DFT results

When In2PSb (space group P3m1) (+1.5% uniaxial strain along [0001]) is calculated with B3LYP (remark: doubtful: the k-mesh, or the interpolation on it, may be too coarse), the computed E_g is 0.53 eV.
When tetragonal HfSnSi2O8 (space group #119) is calculated with PBEsol, the computed E_g is 2.53 eV.
When a sheet of MgZnPI is calculated with HSE06@PBE, the computed E_g is 1.81 eV.
When trigonal In6As5N (space group #157) (+1.2% biaxial strain parallel to (0001)) is calculated with PBEsol, the computed E_g is 0.00 eV.